Computed values

## GeRhSe4 in C2/m
r²SCAN+rVV10 results
elastic stiffness C46: -27.7 GPa

## gadolinium pyrogermanate in P1
DFT (r2SCAN) results
elastic stiffness C24: -19.8 GPa
elastic stiffness C25: -9.0 GPa
elastic stiffness C26: -2.8 GPa
elastic stiffness C34: 16.3 GPa
elastic stiffness C35: 2.0 GPa
elastic stiffness C36: -2.7 GPa

## S3SbY4 in Cmmm
DFT (r2SCAN) results
elastic stiffness C11: 153 GPa
elastic stiffness C12: 25.9 GPa
elastic stiffness C13: 81.8 GPa
elastic stiffness C22: 212 GPa
elastic stiffness C23: 25.7 GPa
elastic stiffness C33: 150 GPa

## CuGa4PdSc2 in Amm2
DFT (r2SCAN) results
elastic stiffness C44: 48.6 GPa
elastic stiffness C55: 76.8 GPa
elastic stiffness C66: 93.9 GPa

## BPt2Sr in P6222
DFT (r2SCAN) results
elastic stiffness C11: 178 GPa
elastic stiffness C12: 86.4 GPa
elastic stiffness C13: 104 GPa
elastic stiffness C33: 167 GPa
elastic stiffness C44: 43.7 GPa

## Ag3Al4La2Zn in P-4m2
DFT (r2SCAN) results
elastic stiffness C11: 144 GPa
elastic stiffness C12: 34.9 GPa
elastic stiffness C13: 66.5 GPa
elastic stiffness C33: 111 GPa
elastic stiffness C44: 47.3 GPa
elastic stiffness C66: 32.9 GPa

## F8Mn3O in Cc
r²SCAN+U results
elastic stiffness C46: 23.1 GPa

## Ga2Ni3Te2 in R-3m
DFT (r2SCAN) results
elastic stiffness C11: 118 GPa
elastic stiffness C12: 50.2 GPa
elastic stiffness C13: 25.0 GPa
elastic stiffness C33: 23.5 GPa
elastic stiffness C44: 20.2 GPa
elastic stiffness C14: -5.3 GPa

## C12H12I3N2Sb in P-1
r²SCAN+rVV10 results
elastic stiffness C45: 0.4 GPa
elastic stiffness C46: 2.1 GPa
elastic stiffness C56: 0.1 GPa

## CuDyO8W2 in P-1
DFT (r2SCAN) results
elastic stiffness C11: 175 GPa
elastic stiffness C12: 97.9 GPa
elastic stiffness C13: 53.8 GPa
elastic stiffness C22: 247 GPa
elastic stiffness C23: 84.2 GPa
elastic stiffness C33: 115 GPa

## Hf3PdCu2Al3 in P-62m
DFT (r2SCAN) results
elastic stiffness C11: 240 GPa
elastic stiffness C12: 88.8 GPa
elastic stiffness C13: 112 GPa
elastic stiffness C33: 219 GPa
elastic stiffness C44: 108 GPa

## Ag2HgSe3SnTe in Cm
r²SCAN+rVV10 results
elastic stiffness C46: -0.2 GPa

## olivine AsLiNiO4
r²SCAN+U results
elastic stiffness C11: 172 GPa
elastic stiffness C12: 65.8 GPa
elastic stiffness C13: 60.5 GPa
elastic stiffness C22: 176 GPa
elastic stiffness C23: 45.6 GPa
elastic stiffness C33: 221 GPa

## Cu2V3(P5TeO20)(PO4) in P1
r²SCAN+U results
elastic stiffness C24: 4.7 GPa
elastic stiffness C25: 24.3 GPa
elastic stiffness C26: 1.2 GPa
elastic stiffness C34: -1.4 GPa
elastic stiffness C35: 31.2 GPa
elastic stiffness C36: 1.0 GPa

## Co2Ni3Pt in R-3m
DFT (r2SCAN) results
elastic stiffness C11: 380 GPa
elastic stiffness C12: 161 GPa
elastic stiffness C13: 130 GPa
elastic stiffness C33: 379 GPa
elastic stiffness C44: 54.7 GPa
elastic stiffness C14: -14.9 GPa

## La2MnCrO6 in P-1
r²SCAN+U results
elastic stiffness C11: 298 GPa
elastic stiffness C12: 122 GPa
elastic stiffness C13: 132 GPa
elastic stiffness C22: 230 GPa
elastic stiffness C23: 101 GPa
elastic stiffness C33: 295 GPa